Calculated properties

[rev-vdW-DF2//r2SCAN+rVV10] amorphous HfO2 with an initial OH coverage of 6.7 nm⁻², after substitution of 1.7 OH/nm² by Br, reaction OH(surface) + 1/2 Br2(g) → Br(surface) + 1/2 O2(g) + 1/2 H2(g), in-plane supercell area: 1.20 nm2 (remark: not checked against measurements; a rebuilt layer, which a real surface needn't reach; one patch of a glass that a learned potential made): ΔEr averaged over coverage from 0 to this value = 1.44 eV
[RPBE//r2SCAN+rVV10] initially unpassivated, dimerized silicon (100) in the buckled p(2×2) structure, after adsorbing 1.7 hydrogen atoms per nm², reaction 1/2 H2(g) → H(surface), in-plane supercell area: 1.18 nm2 (remark: r2SCAN+rVV10 missed its lab check on metals): ΔEr averaged over coverage from 0 to this value = -0.84 eV
[r2SCAN+rVV10] clean (111) surface of cubic bixbyite In2O3 following hydrogen adsorption to a coverage of 20.3 atoms/nm², reaction 1/2 H2(g) → H(surface), in-plane supercell area: 1.78 nm2 (remark: not checked against measurements; a rebuilt layer, which a real surface needn't reach; electrons probably enter the slab's conduction band, so it's sensitive to the cell and method): ΔEr averaged over coverage from 0 to this value = -0.07 eV, coverage-averaged reaction energy, 13.5 nm⁻² → this coverage = 0.08 eV
[RPBE//r2SCAN+rVV10] initially clean amorphous Al2O3 with 9.9 O atoms per nm² each replaced by 2 F, reaction O(surface) + F2(g) → 2 F(surface) + 1/2 O2(g), in-plane supercell area: 1.11 nm2 (remark: not checked against measurements; a rebuilt layer, which a real surface needn't reach; one patch of a glass that a learned potential made; the slab may be too thin): ΔEr averaged over coverage from 0 to this value = -4.41 eV
[r2SCAN+rVV10] H-adsorbed AlN(10-10) (θ = 8.6 H/nm², initially adsorbate-free surface), reaction H(g) → H(surface), in-plane supercell area: 0.93 nm2 (remark: not checked against measurements): ΔEr averaged over coverage from 0 to this value = -3.23 eV
[rev-vdW-DF2//r2SCAN+rVV10] initially bare anatase TiO2(101), after replacing 2.6 O per nm² by 2 F each, reaction O(surface) + F2(g) → 2 F(surface) + 1/2 O2(g), 1.16 nm² cell (remark: not checked against measurements): ΔEr averaged over coverage from 0 to this value = -4.31 eV
[rev-vdW-DF2//r2SCAN+rVV10] F-covered Al(110) at a coverage of 1.1 F atoms/nm², starting from the clean surface, reaction HF(g) → F(surface) + 1/2 H2(g), in-plane supercell area: 0.90 nm2 (remark: r2SCAN+rVV10 missed its lab check): ΔEr averaged over coverage from 0 to this value = -1.63 eV
[rev-vdW-DF2//r2SCAN+rVV10] rearranged fluorinated wurtzite ZnO(10-10) with surface F, after 3.0 O/nm² are each replaced by 2 F, reaction O(surface) + F2(g) → 2 F(surface) + 1/2 O2(g), in-plane supercell area: 1.34 nm2 (remark: not checked against measurements; a rebuilt layer, which a real surface needn't reach): ΔEr averaged over coverage from 0 to this value = -4.17 eV